HISS run on NiPd2(010) slab (Immm), 9.2 Å film finished: E_vac − EF = 4.66 eV
DFT-PBEsol run on IrMgP(100) slab (Pnma), 12.7 Å film finished: E_vac − EF = 4.51 eV
DFT-PBEsol run on CuIn4Pd5(110) slab (P4/mmm), 4.5 Å film finished: E_vac − EF = 4.57 eV
DFT-PBEsol run on BaRu2O6 (Pbam), (100) surface, 6.0 Å film finished: E_vac − EF = 4.11 eV